DFT results

- gas-phase reaction Ta(iPr)F4 → TaHF4 + propene: ωB97M-V//PBE0-D3(BJ) (remark: not checked against measurements) ΔH_rxn at 298 K 125.5 kJ mol⁻¹, reaction Gibbs free energy at 298 K and 1 bar 79 kJ mol⁻¹, reaction Gibbs free energy at 500 K and 1 bar 46 kJ mol⁻¹, reaction Gibbs free energy at 700 K and 1 bar 13 kJ mol⁻¹